Calculated properties

GdNi2Pd2In (Imm2, #44)
functional: SevenNet-0 (machine-learned potential)
remark: doubtful: the cell and its end members may not have kept one structure
ΔH_mix relative to GdNi4In (F-43m) and GdPd4In (F-43m): 7.540 meV atom⁻¹